Calculated properties

harmonic transition-state theory on r2SCAN+rVV10//rev-vdW-DF2 run on the reaction Ru(cymene)(chd)* → Ru(cyclo[CH2CHCHCHCHCH])(cymene)* + H* on Ru(0001) precovered with 3.8 NH per nm², 1.59 nm² cell, chd: 1,3-cyclohexadiene, cymene: p-cymene (remark: the same calculation in rev-vdW-DF2 missed its lab check on clean surfaces' barriers; any barrier to entering the layer is left out; may be too fast, as any rise to the separated fragments isn't counted) finished: log10 γ (reaction probability per gas-phase collision with the surface, no blocking by the layer, 300 °C) = -0.1
PBEsol on HSE06 geometries run on sinoite (Si2N2O), Ge_Si, charge -1, spin 1/2, about C1 symmetry, nucleus: Si with 1 O at 1.64 Å and 3 N at 1.67 to 1.73 Å, 3.01 Å from the atom with the most spin (remark: this charge is never the stable one; the isotropic part lacks core polarization) finished: isotropic hyperfine constant a(²⁹Si) = 5.32 MHz, ²⁹Si dipolar hyperfine coupling T (A∥ = a_iso + 2T) = -1.23 MHz
DFT-LDA run on van der Waals stack of 7 MoSe2 sheets in the order AbA, BcB, CaC, AbA, BcB, CaC, AbA, stacking listed bottom to top, anions in uppercase (remark: not checked against measurements) finished: lattice constant (fixed at the monolayer value) = 3.244 Å, out-of-plane potential difference (top minus bottom, in vacuum) = -416.2 mV, out-of-plane 2D polarisation (positive upwards) = -3.685 pC/m
optB88-vdW//rev-vdW-DF2 run on splitting of chemisorbed CH2OH into adsorbed CHOH and a hydrogen adatom on Si-terminated MoSi2(112) with the tetragonal structure (remark: not checked against measurements; the surface itself rearranges) finished: surface reaction energy ΔE, each adsorbate in its own cell = 0.21 eV
GGA-PBEsol run on TiN(001)/a-Al2O3/TiN(001) stack with 5.2 additional O atoms per nm², at interface 1 (remark: one small model of the interface; the same calculation in HSE06 failed its lab check on electron barriers) finished: hole Schottky barrier height at the metal/oxide interface = 1.01 eV
r2SCAN+rVV10//rev-vdW-DF2 run on an adlayer of PF3 on Al/Rh-terminated RhAl(110), 1.01 nm² cell (remark: not checked against measurements) finished: coverage-averaged adsorption energy at 1.0/nm², per adsorbate, negative when stable = -2.14 eV, coverage-averaged adsorption energy at 2.0/nm², per adsorbate, negative when stable = -2.14 eV, coverage-averaged adsorption energy at 3.0/nm², per adsorbate, negative when stable = -2.17 eV, coverage-averaged adsorption energy at 4.0/nm², per adsorbate, negative when stable = -2.18 eV, coverage-averaged adsorption energy at 4.9/nm², per adsorbate, negative when stable = -1.96 eV, coverage-averaged adsorption energy at 5.9/nm², per adsorbate, negative when stable = -1.68 eV
ωB97X-D3(BJ) run on gas-phase protolysis Ru(EtCp)2 + HCOOH → Ru(EtCp)(HCOO) + EtCpH, EtCpH: 1-ethylcyclopentadiene finished: molar reaction entropy Δ_rS at T = 298 K and p = 1 bar = 46.1 J/(mol K), zero-point energy correction to the reaction enthalpy = -6.0 kJ/mol
r²SCAN run on additional C atom in a-Ru50Ta50, in one cell, at the highest saddle of the easiest endless path, with nearby atoms Ru 2.01, Ta 2.09, Ta 2.10, Ta 2.12, Ru 2.31 Å away, without zero-point energy (remark: not checked against measurements; for H in metallic glasses such barriers are mostly above the measured ones; a learned potential made the glass) finished: activation energy of permeation (per atom, from diamond) = 1.02 eV, activation energy for diffusion = 2.05 eV
PBE0-D3(BJ)//ωB97X-D3(BJ) run on gas-phase dissociative electron attachment e⁻ + WF6(NMe3) → WF6⁻ + NMe3 (remark: not checked against measurements) finished: 0 K thermochemical threshold energy = -2.58 eV
ωB97X-D3(BJ) run on gas-phase reaction CH3CH2OH + Si(OCH3)(OSiH3)3 → Si(OH)(OSiH3)3 + CH3CH2OCH3, second reactant: a molecular model of a methoxy group; surface modeled: silica finished: newly formed H–O bond distance in product 1 = 0.96 Å, Mayer bond index for the H-O bond formed in the first product = 0.93, C-O distance (new bond, second product) = 1.41 Å, C–O Mayer bond order in the second product (new bond) = 0.94, q_Hirshfeld(C) at the reaction site in the second product = -0.04 e
r²SCAN run on ordered Hf0.5Zr0.5O2 in Pc, W_Hf, total magnetic moment 1 μB for q = +1 and 2 μB for q = 0 (remark: such values missed their lab check) finished: spectral width of the emission at T = 0 K (e⁻ capture, initial q = +1) = 0.52 eV
PW6B95-D3(BJ)//ωB97X-D3(BJ) run on WOCl3 + CH3Cl abstraction channel of the gas-phase WOCl4 + CH3 reaction (remark: the same calculation in ωB97M-V missed its lab check on transition metals' reaction enthalpies; strong spin-orbit coupling is left out) finished: H(products) − H(reactants) at 298 K = -68.6 kJ/mol
r²SCAN run on N_i in an m-HfO2(010) stack with TiN(001) electrodes on both sides, interface 1, 2.1 Å from the electrode's surface plane, 9.4×10¹³ /cm² (remark: one site in one model; the defect moves or rebonds away from this site; includes a wider rearrangement of the stack; not checked against measurements) finished: defect formation energy at the electrode Fermi level, referenced to N2 molecules = -3.45 eV
ωB97M-V/SMD//B3LYP-D4 with no outer waters run on the aqueous conversion of [Sb(OH)(H2O)4]²⁺ (distorted square pyramidal, singlet) to [Sb(OH)(H2O)3]²⁺ (seesaw, singlet), balanced by liquid water (remark: not checked against measurements) finished: standard Gibbs energy difference (products − reactants) at 25 °C = 6.7 kJ/mol
r²SCAN run on amorphous In-Zn oxide (In:Zn = 1:5), Zn atom (bonded to 5 O; to 4 O without the defect; 2.73 Å from the defect) at interstitial H (charge +1; as a hydroxyl; nearest metals Zn at 2.4 Å, Zn at 2.5 Å, Zn at 2.6 Å, Zn at 2.6 Å and Zn at 2.7 Å) (remark: not checked against measurements; a learned potential made the glass; includes a lasting rearrangement of the glass; without the cell's charged background, about 0.2 eV higher per unit of positive charge; with the core hole its sign may differ) finished: ΔE_B(Zn 1s, initial state) with respect to the pristine-film Zn average = -0.25 eV, Zn 1s binding energy shift in the initial-state approximation, relative to the same atom without the defect = -0.13 eV
HISS + transition-state theory with a kT/h prefactor run on ordinary oxygen site in the vicinity of the interface of amorphous Al2O3 on amorphous In3GaZn2O8, 1.4 Å into the amorphous In3GaZn2O8 from interface 2, total charge +1, reaction: O-H → H on another O, sought towards the channel's middle (remark: one path at one site in one model; an end point may not be fully relaxed; may include a change elsewhere in the stack; not checked against measurements) finished: log10(k_reverse [s⁻¹]) at 125 °C, incl. ZPE = 4.3, log10(k_reverse [s⁻¹]) at 400 °C, incl. ZPE = 8.0
LAK on r2SCAN geometries run on low-density a-InGaZnO4 (ρ = 4.75 g/cm³), Zn atom (bonded to 4 O at 1.88 to 2.18 Å), melt-quench model no. 8, without defects (remark: such values missed their lab check; a learned potential made the glass) finished: zinc-67 quadrupolar coupling C_Q = 44.6 MHz
scalar-relativistic PBE0 run on isolated Ni⁰–Pt⁰ atom pair, zero of energy at infinitely separated atoms, lowest electronic state obtained (remark: not checked against measurements) finished: interaction energy at a separation of 0.35 Å = 7702.5 eV, interaction energy at a separation of 0.4 Å = 5215.3 eV, interaction energy at a separation of 0.45 Å = 3659.3 eV, interaction energy at a separation of 0.5 Å = 2633.1 eV, interaction energy at a separation of 0.6 Å = 1397.2 eV, interaction energy at a separation of 0.7 Å = 757.4 eV
PBE0-D3(BJ) run on the gas-phase reaction ZrCl2(NMe2)2 → ZrCl(NMe2)2 + Cl finished: Zr-L bond length in the reactant (L = leaving ligand, bound through Cl) = 2.387 Å, total Wiberg-Mayer bond order to the leaving ligand = 0.86, relaxed force constant (1/compliance constant) of the scissile bond = 196 N/m, q_Bader(leaving ligand) in the reactant = -0.69 e, unrelaxed electronic dissociation energy = 530 kJ/mol
r2SCAN+rVV10 run on NH3/α-Al2O3(0001), hydroxylated (terminal OH: 5.1 nm⁻², bridging OH: 5.1 nm⁻²), undissociated, 0.73 molecules/nm² (remark: at best metastable, as a reacted form is lower in r2SCAN+rVV10; a bond of the surface opens) finished: E_def,surf = 1.18 eV, molecular deformation energy on adsorption = 0.01 eV, interaction energy (E_int) of the distorted fragments, adsorbate and surface = -2.37 eV, nonlocal dispersion contribution to the adsorption energy = -0.19 eV, change in vibrational zero-point energy (ZPE) due to adsorption = 0.14 eV, maximum harmonic frequency of the adsorbate = 3536 1/cm
r2SCAN-D4//ωB97X-D3(BJ) run on gaseous V(OH)4, name: tetrahydroxovanadium (remark: not checked against measurements) finished: IP_vert = 8.05 eV, adiabatic ionization energy = 7.46 eV, vertical electron affinity (VEA) = 0.24 eV, adiabatic EA = 0.89 eV, anion VDE = 1.59 eV
r²SCAN run on InGaZnO4 (R3m) with Ge on 25% of the Ga sites (3.1×10²¹ cm⁻³), crystal with Ga and Zn in separate layers, periodic array of neutral dopants, at the undoped r2SCAN lattice, no spin-orbit coupling (remark: not checked against measurements) finished: rms electron–impurity matrix element times supercell volume at momentum transfer 1.12 Å⁻¹, 2.69 eV from the band edge = 61 eV Å³
a collision-limit estimate on r2SCAN-D4//PBE0-D3(BJ) run on the gas-phase reaction Ge(OtBu)2 → Ge(OtBu) + OtBu (remark: not checked against measurements) finished: upper bound on log10(k∞/s⁻¹) at 200 °C = -20.7, upper bound on log10(k∞/s⁻¹) at 300 °C = -13.6, upper bound on log10(k∞/s⁻¹) at 400 °C = -8.6
ωB97M-V//ωB97X-D3(BJ) run on loss of Br⁻ from AsBr2 on gas-phase electron attachment to leave neutral AsBr (remark: not checked against measurements) finished: 0 K thermochemical threshold energy = -0.71 eV